InGaZnO4 (amorphous, low density, 4.75 g/cm³), O atom (bonded to 1 In and 3 Zn; 3.04 Å from the defect) at interstitial H (charge -1; as H on metal; nearest metals Zn at 1.7 Å, In at 2.1 Å, Zn at 2.9 Å, In at 2.9 Å and Ga at 3.3 Å) by r2SCAN (remark: not checked against measurements; a learned potential made the glass; usually not the lowest form at this charge; without the cell's charged background, about 0.2 eV higher per unit of positive charge; with the core hole its sign may differ) -> ΔE_B(O 1s, initial state) with respect to the pristine-film O average -0.06 eV, initial-state chemical shift of the O 1s XPS binding energy from the same atom's defect-free value -0.23 eV